First-principles data

Within r²SCAN, the neutral point defect V_N in Zr5C4N (R-3m, rhombohedral) (N-rich growth conditions) is found to have a defect formation enthalpy ΔHf of 3.28 eV.
Within r²SCAN, a neutral N vacancy in CuTi19N20 (Imma) (N-rich) is found to have a defect formation enthalpy ΔHf of 0.53 eV.
The neutral point defect V_Ag in Li2AgAs (Cmcm, orthorhombic) (Ag-rich growth conditions) was studied in r2SCAN+rVV10, where its defect formation enthalpy ΔHf equals 0.67 eV.
The neutral point defect V_O in Ba5Nb5O14 (P2/m, monoclinic) (O-rich growth conditions) was studied in r²SCAN, where its defect formation enthalpy ΔHf equals 6.20 eV.
Within r2SCAN+U, a neutral O vacancy in NiZr(BO3)2 (R-3) (O-rich) is found to have a defect formation enthalpy ΔHf of 6.82 eV.
The neutral point defect V_O in KSr15Ir8Ta8O48 (R3, rhombohedral) (O-rich growth conditions) was studied in r²SCAN, where its defect formation enthalpy ΔHf equals 3.60 eV.
Within r²SCAN, the neutral point defect v_O in α-V2O5 (Pmmn, orthorhombic) (O-rich growth conditions) is found to have a defect formation enthalpy ΔHf of 2.01 eV.
Within r²SCAN, the neutral point defect V_N in LiB3N (P-3m1, trigonal) (N-rich growth conditions) is found to have a defect formation enthalpy ΔHf of 4.85 eV.
A neutral O vacancy in Ca2InTaO6 (P21/c) (O-rich) was studied in HSE06, where its defect formation enthalpy ΔHf equals 5.09 eV.
The neutral point defect V_Cu in Zr5Pt2Cu3In3Sn2 (C2, monoclinic) (Cu-rich growth conditions) was studied in r2SCAN+rVV10, where its defect formation enthalpy ΔHf equals 1.94 eV.
Within r²SCAN, the neutral point defect V_Fe in MnFe6Al (Cmmm, orthorhombic) (Fe-rich growth conditions) is found to have a defect formation enthalpy ΔHf of 1.84 eV.
The neutral point defect V_Se in Lu2ZnSe4 (R-3m, rhombohedral) (Se-rich growth conditions) was studied in r²SCAN, where its defect formation enthalpy ΔHf equals 3.77 eV.